formula & space group & case & theory & net magnetic moment [μB per atom] \\
\hline
Fe2SeS & P-6m2 & on the lattice of Ti2SeS & GGA-PBEsol & 1.44 \\
Co2IrAl & No. 71 & - & GGA-PBE & 0.89 \\